ordered GaP<sub>0.8</sub>As<sub>0.2</sub> in I-4 was studied in PBEsol, where its shear sound speed (polycrystalline) equals 3.400 km s⁻¹ and its θ<sub>D</sub> from elastic constants equals 409.6 K.
Within PBEsol, ordered Zn<sub>0.5</sub>Hg<sub>0.5</sub>PbO<sub>3</sub> in R3 is found to have a shear sound speed (polycrystalline) of 2.196 km s⁻¹ and a θ<sub>D</sub> from elastic constants of 310.2 K.
SrCd<sub>2</sub>C<sub>3</sub>N<sub>6</sub> in C2/m was studied in PET-OMAD-S (machine-learned potential), where its shear sound speed (polycrystalline) equals 2.248 km s⁻¹ and its θ<sub>D</sub> from elastic constants equals 312.6 K.
Ca2MgAl6C6 in P-31m was studied in PBEsol, where its shear sound speed (polycrystalline) equals 5.955 km s⁻¹ and its θ<sub>D</sub> from elastic constants equals 843.0 K.
Within PBEsol, Li2CaBr4 in C2/m is found to have a shear sound speed (polycrystalline) of 1.387 km s⁻¹ and a θ<sub>D</sub> from elastic constants of 152.1 K.
Within PET-MAD-S 1.6 (machine-learned potential), Mg<sub>3</sub>Sc<sub>6</sub>Hf<sub>2</sub>Ti in Cmmm is found to have a shear sound speed (polycrystalline) of 2.449 km s⁻¹ and a θ<sub>D</sub> from elastic constants of 285.2 K.
Within PBEsol, ordered PbZnS<sub>1.5</sub>Te<sub>0.5</sub> in Pm is found to have a shear sound speed (polycrystalline) of 1.475 km s⁻¹ and a θ<sub>D</sub> from elastic constants of 167.8 K.
Within HISS, HfZrPd2 in Pmmm is found to have a shear sound speed (polycrystalline) of 1.491 km s⁻¹ and a θ<sub>D</sub> from elastic constants of 190.6 K.
Within PBEsol, Mo<sub>2</sub>Mn<sub>3</sub>Si in R-3m is found to have a shear sound speed (polycrystalline) of 3.761 km s⁻¹ and a θ<sub>D</sub> from elastic constants of 542.0 K.
Within PET-OMat-S (machine-learned potential), Ag<sub>2</sub>ScGaSSe<sub>3</sub> in P1 is found to have a shear sound speed (polycrystalline) of 1.561 km s⁻¹ and a θ<sub>D</sub> from elastic constants of 177.5 K.
CsKZnSiTe<sub>4</sub> in I222 was studied in PET-OMat-S+D3(BJ) (machine-learned potential), where its shear sound speed (polycrystalline) equals 1.517 km s⁻¹ and its θ<sub>D</sub> from elastic constants equals 156.3 K.
Y6Zn3AlGa2 in Immm was studied in SevenNet-l3i5 (machine-learned potential), where its shear sound speed (polycrystalline) equals 1.981 km s⁻¹ and its θ<sub>D</sub> from elastic constants equals 232.8 K.
Within PBEsol, In<sub>3</sub>Ga<sub>2</sub>AlP<sub>6</sub> in P-4m2 is found to have a shear sound speed (polycrystalline) of 3.049 km s⁻¹ and a θ<sub>D</sub> from elastic constants of 357.2 K.
MoCoAl5 in P4/mmm was studied in PBEsol, where its shear sound speed (polycrystalline) equals 3.929 km s⁻¹ and its θ<sub>D</sub> from elastic constants equals 532.0 K.
Li<sub>3</sub>SbSeS<sub>3</sub> in Cm was studied in PBEsol, where its shear sound speed (polycrystalline) equals 1.951 km s⁻¹ and its θ<sub>D</sub> from elastic constants equals 232.0 K.
Within PBEsol, YInO<sub>3</sub> in Pna2<sub>1</sub> is found to have a shear sound speed (polycrystalline) of 2.980 km s⁻¹ and a θ<sub>D</sub> from elastic constants of 423.6 K.